Calculated properties

N at the Σ7(321)[-111] symmetric tilt GB in bcc Mo (interstitial solute, areal density 5.38 nm⁻²) was studied in PBEsol + Landauer transport (remark: the same calculation in r2SCAN missed its lab check on pure metals' clean boundaries; the solute changed the boundary's structure; may not be converged), where its change in specific resistance relative to the clean grain boundary equals 0.3 fΩ m², its area-normalized resistance equals 1.04 fΩ m², its mean electron reflectivity equals 56.2 % and its Landauer G/A equals 0.5404 ×10¹⁵ S/m².
Sn at the (11-21)[1-100] symmetric tilt grain boundary in hcp Ru (substituting for Ru, 1.19 solute atoms per nm²) was studied in r²SCAN + Landauer transport (remark: this method missed its lab check on pure metals' clean boundaries; may not be converged), where its change in specific resistance relative to the clean grain boundary equals 0.117 fΩ m², its area-normalized resistance equals 0.513 fΩ m², its mean electron reflectivity equals 44.5 % and its Landauer G/A equals 0.8684 ×10¹⁵ S/m².
Mn at the Σ5 (310)[001] symmetric tilt grain boundary in fcc Cu (substituting for Cu, 2.47 solute atoms per nm²) was studied in PBEsol + Landauer transport (remark: the same calculation in r2SCAN missed its lab check on pure metals' clean boundaries; the functionals differ widely on the added resistance; what a magnetic solute adds depends strongly on the functional; may not be converged), where its change in specific resistance relative to the clean grain boundary equals 0.062 fΩ m², its area-normalized resistance equals 0.213 fΩ m², its mean electron reflectivity equals 19.7 % and its Landauer G/A equals 0.9209 ×10¹⁵ S/m².